DFT results

Formula  Theory  log10 of the forward rate constant in s⁻¹ at 200 °C  log10 of the forward rate constant in s⁻¹ at 300 °C  log10 of the forward rate constant in s⁻¹ at 400 °C  log10 of the site-normalized backward rate constant in s⁻¹ at unit coverages, 300 °C
CH<sub>2</sub>C(CH)N(ads) → CHC(CH)N(ads) + H(ads) on the Mo(111) surface  harmonic transition-state theory on RPBE//rev-vdW-DF2  4.6  6.1  7.1  3.4